First-principles data

According to r2SCAN, Al4MnSc [I4/mmm] has a volumetric mass density of 3.59 g/cm3, a formation energy with respect to competing phases of 11 meV per atom, a cohesive energy of 4.02 eV atom⁻¹ and a Fermi-level density of states of 0.32 per eV per atom. At the r²SCAN+rVV10 level, Cu15Cd8TiSn8Te16S16 [P1] shows a volumetric mass density of 5.57 g/cm3, a formation energy with respect to competing phases of 97 meV per atom and a cohesive energy of 3.39 eV atom⁻¹. According to r²SCAN+rVV10, In3AsSe6 [Pm] has a volumetric mass density of 5.92 g/cm3, a formation energy with respect to competing phases of 6 meV per atom and a cohesive energy of 3.24 eV atom⁻¹. At the r2SCAN level, Al3GaAs4 [P-43m] shows a volumetric mass density of 4.10 g/cm3, a formation energy with respect to competing phases of 3 meV per atom and a cohesive energy of 3.71 eV atom⁻¹.